First-principles data

Calculations on decomposition of SiH2I2* to SiH2I* + I* on Ru/Si-terminated RuSi(110) in the CsCl structure type, preloaded with 7.2 Cl/nm² (periodic surface cell of 0.97 square nanometres) with RPBE//rev-vdW-DF2 (remark: not checked against measurements; the layer rearranges into a higher form than its reference, and a lower one may exist; an adsorbed state may be short-lived; the surface itself rearranges) yield a reaction energy (each species adsorbed separately) of 0.04 eV. Calculations on Mg on In's site next to Zn on In's site in bixbyite In2O3 in Ia-3 (charge -1, spin 1/2, on the In site with 6 O at a mean 2.18 Å and the In site with 6 O at a mean 2.19 Å, about C1 symmetry, nucleus: Zn with 5 O at 2.01 to 2.24 Å, part of the defect, 2.67 Å from the atom with the most spin) with HSE06 (remark: this charge is never the stable one; the isotropic part lacks core polarization) yield an isotropic ⁶⁷Zn hyperfine coupling a of -16.9 MHz and an axial ⁶⁷Zn hyperfine coupling b (A∥ = a + 2b) of 1.08 MHz. With HSE06, we obtain for S on Se's site in rock-salt PbSe in Fm-3m (remark: this method missed its lab check) an only stable charge of 0.00 e. With HSE06 on r2SCAN geometries, we obtain for an In atom (bonded to 6 O; 3.02 Å from the defect) at an O vacancy (charge 0; the missing O was bonded to 1 In and 2 Ga; nearest metals Ga at 1.5 Å, In at 2.1 Å, Ga at 2.1 Å, In at 3.0 Å and In at 3.5 Å) in indium gallium oxide (amorphous, 2 In per 1 Ga) (remark: such values missed their lab check, which had only other elements; a learned potential made the glass) a quadrupole coupling C_Q of ¹¹⁵In of -230 MHz. With HSE06 on r2SCAN geometries, we obtain for an O atom (neighbours Ga at 1.94 Å (which has 5 O), Zn at 2.02 Å (4 O), Ga at 2.03 Å (4 O), In at 2.31 Å (4 O); 1.83 Å from the defect) at an O vacancy with one H 3.8 Å away (charge 0; as H on metal; the missing O was bonded to 1 In and 2 Ga; the metals nearest to the vacant site are In at 1.5 Å, Ga at 1.8 Å, Zn at 2.3 Å, Ga at 2.8 Å and Zn at 3.7 Å) in amorphous mixed oxide of indium, gallium and zinc in the atomic proportions 1:2:1 (remark: a learned potential made the glass; this form is never the stable one in HSE06) a net s spin on the atom (in its PAW sphere) of 0.005 electrons and a net p spin on the atom (in its PAW sphere) of 0.070 electrons. Calculations on PtF4(ads) → PtF3(ads) + F(ads) on the Pt(111) surface with rev-vdW-DF2 yield a Pt-F distance in the transition state (breaking bond) of 2.40 Å, a magnitude of the transition state's imaginary frequency (rigid slab) of 115 cm-1, a net Bader charge on the adsorbate in the transition state of -1.01 e and a zero-point correction to the forward barrier of -0.03 eV. With r²SCAN, we obtain for a Ga atom (bonded to 4 O; to 5 O without the defect; 2.57 Å from the defect) at interstitial H (charge +1; as a hydroxyl; nearest metals Ga at 2.6 Å, Zn at 2.6 Å, In at 2.7 Å, In at 2.7 Å and In at 2.7 Å) in amorphous In-Ga-Zn oxide (In:Ga:Zn = 2:3:1) (remark: not checked against measurements; a learned potential made the glass; the structure isn't a minimum in HSE06; includes a lasting rearrangement of the glass; without the cell's charged background, about 0.2 eV higher per unit of positive charge; with the core hole its sign may differ) an initial-state Ga 1s binding-energy shift (relative to its element's mean in the defect-free film) of 0.25 eV and an initial-state Ga 1s binding-energy shift (relative to the same atom without the defect) of -0.29 eV. With r2SCAN ΔSCF on r2SCAN+rVV10 geometries, we obtain for a C atom (in C2H3O2, which has no bond to the surface; bonded to 2 O and C) of reacted acetic acid (split into C2H3O2 (with no bond to the surface) and H (on N)) on AlN(10-10) with coadsorbed NH2 and H, one on each first-layer Al and N atom, respectively (adsorbed at a surface density of 1.08 × 10¹⁴ per cm²) (remark: its lab check passed, but had no case like this; other products may be lower) a core-level C 1s binding energy (from the vacuum level of the adsorbate-free surface, calibrated to one measured line) of 292.06 eV. Calculations on an O atom (neighbours Ga at 1.83 Å (which has 4 O), Ga at 1.92 Å (3 O), In at 2.14 Å (6 O); 3.02 Å from the defect) at an O vacancy holding one H (charge -1; as H on metal; the missing O was bonded to 1 In and 2 Ga; nearest metals Ga at 1.3 Å, Ga at 1.8 Å, In at 2.4 Å, Ga at 3.1 Å and Ga at 3.6 Å) in indium gallium oxide (amorphous, 1 In per 5 Ga) with r²SCAN (remark: such values missed their lab check; a learned potential made the glass; the structure isn't a minimum in HSE06; it may ionize in a larger cell; metals trap two of the electrons, and in HSE06 such forms are almost never as stable as charge +1) yield a quadrupole coupling C_Q of ¹⁷O of 3.69 MHz and a field-gradient asymmetry η of 0.74. With DD-PBE0 on r2SCAN geometries, we obtain for an added Ti atom in a-AlN (net charge +1, mean of the cells) (remark: not checked against measurements; a learned potential made the glass; charge or spin leaves the guest in some cells; an electronic state is unsure; a lower path may be missing) a barrier to migrate 10 Å from its lowest site of 3.68 eV. With r²SCAN, we obtain for near-interface oxygen vacancy in a-La2O3/a-SiO2 (1.8 Å into the a-La2O3 layer from interface 1, bonded to 4 La, E_F at E_V(a-La2O3), reference: O2 molecules) (remark: one site in one model; a lower electronic state wasn't relaxed; not checked against measurements) a formation energy (charge 0) of 6.62 eV. With LAK on r2SCAN geometries, we obtain for an O atom (bonded to 2 In and 1 Ga; 2.84 Å from the defect) at an O vacancy holding two H (charge +2; as one H on metal and a hydroxyl; the missing O was bonded to 2 In and 2 Ga; nearest metals Ga at 1.7 Å, In at 2.3 Å, In at 2.4 Å, Ga at 2.6 Å and In at 3.5 Å) in amorphous In-Ga-Zn oxide (In:Ga:Zn = 3:2:1) (remark: such values missed their lab check; a learned potential made the glass) a quadrupole coupling C_Q of ¹⁷O of 5.49 MHz. Calculations on the Ti_Mg-Sc_Mg associate in magnesium oxide (MgO) (charge +1, spin 1, about C2v symmetry, nucleus: O with 5 Mg at 2.10 to 2.13 Å and 1 Ti at 2.13 Å, 2.13 Å from the atom with the most spin, mean of 2 alike) with r2SCAN on HSE06 geometries (remark: in a test radical the isotropic part was over 25% off the all-electron value) yield an isotropic ¹⁷O hyperfine coupling a of -1.78 MHz and an axial ¹⁷O hyperfine coupling b (A∥ = a + 2b) of -1.95 MHz. With PBEsol on HSE06 geometries, we obtain for the O_C-Ge_C associate in cubic diamond (carbon) (charge +1, spin 1/2, about Cs symmetry, nucleus: C with 4 C at 1.48 to 1.55 Å, 1.48 Å from the atom with the most spin, mean of 2 alike) an isotropic ¹³C hyperfine coupling a of -19.5 MHz, an axial ¹³C hyperfine coupling b (A∥ = a + 2b) of 1.68 MHz and a net spin on the atom (in its Voronoi cell) of 0.010 electrons. Calculations on a Zn atom (bonded to 4 O; 2.86 Å from the defect) at an O vacancy (charge +2; the missing O was bonded to 1 In and 3 Zn; nearest metals Zn at 2.0 Å, Zn at 2.0 Å, In at 2.4 Å, Zn at 2.5 Å and Zn at 2.9 Å) in amorphous In-Ga-Zn oxide (In:Ga:Zn = 1:3:6) with r²SCAN (remark: such values missed their lab check; a learned potential made the glass) yield a quadrupole coupling C_Q of ⁶⁷Zn of -30.9 MHz and a field-gradient asymmetry η of 0.77. With r2SCAN+rVV10, we obtain for the etch step *Al + *OH + HBr(g) → *Al-Br + H2O(g) (HBr turning OH into H2O) on α-Al2O3(0001) hydroxylated to 5.1 terminal OH and 5.1 bridging OH per nm² (lateral cell size: 1.37 nm²) (remark: not checked against measurements; a barrierless path may exist; a better way to the gas may need less; a higher saddle may lie on the way; other bonds change too; the saddle covers only a later part of the step) an overall barrier (largest rise from any state to a later one, desorption included) of 1.04 eV.